Fe3V2Ge (space group P6_3/mmc), neutral missing vanadium atom, 36 atoms per supercell / r²SCAN (remark: doubtful) / mean outward shift of the defect site's first shell of neighbours: -0.010 Å / largest shift of a host atom: 0.123 Å
AlGa2Sc2 (space group P4/mbm), neutral Al antisite on the Sc site, 30 atoms per supercell / r²SCAN / mean outward shift of the defect site's first shell of neighbours: -0.014 Å / largest shift of a host atom: 0.082 Å
Sn4CaSe5 (space group Immm), neutral missing Sn atom (site 2 of 2), 30 atoms per supercell / r²SCAN / mean outward shift of the defect site's first shell of neighbours: 0.078 Å / largest shift of a host atom: 0.153 Å
Au2VTi5 (space group P-4m2), neutral Au antisite on the vanadium site, 32 atoms per supercell / r²SCAN / mean outward shift of the defect site's first shell of neighbours: 0.036 Å / largest shift of a host atom: 0.152 Å
Ag2Au5Mg (space group C2/m), neutral Ag antisite on the Mg site, 32 atoms per supercell / r²SCAN / mean outward shift of the defect site's first shell of neighbours: 0.020 Å / largest shift of a host atom: 0.023 Å
GaAg8Ca3 (space group Cm), neutral Ga antisite on the Ca site (next to 12 Ag and 4 Ca), 36 atoms per supercell / r²SCAN / mean outward shift of the defect site's first shell of neighbours: -0.050 Å / largest shift of a host atom: 0.278 Å
PtCu3Al (space group R3m), neutral Pt vacancy, 35-atom cell / r²SCAN / mean outward shift of the defect site's first shell of neighbours: -0.048 Å / largest shift of a host atom: 0.061 Å
Mo3WS2Se6 (space group Pm), neutral missing S atom (next to 1 Mo and 2 W), 24 atoms per supercell / r²SCAN+rVV10 / mean outward shift of the defect site's first shell of neighbours: -0.031 Å / largest shift of a host atom: 0.050 Å
SnInZr (space group Cmcm), neutral missing In atom, 36 atoms per supercell / r²SCAN / mean outward shift of the defect site's first shell of neighbours: -0.091 Å / largest shift of a host atom: 0.430 Å
VTaHfC2 (space group R3m), neutral missing Hf atom, 35 atoms per supercell / r²SCAN / mean outward shift of the defect site's first shell of neighbours: -0.005 Å / largest shift of a host atom: 0.083 Å
AlIrMn2 (space group F-43m), neutral Mn antisite on the Ir site, 32 atoms per supercell / r²SCAN / mean outward shift of the defect site's first shell of neighbours: 0.001 Å / largest shift of a host atom: 0.010 Å
InAl3As2Sb2 (space group Cmm2), neutral Sb-on-In antisite, 32-atom cell / r²SCAN / mean outward shift of the defect site's first shell of neighbours: 0.120 Å / largest shift of a host atom: 0.276 Å